First-principles data

Formula  Space group  Theory  Cell length a [angstrom]  c lattice constant [angstrom]
Eu9MgB20O41S2  P63/m  PBE  8.347  25.256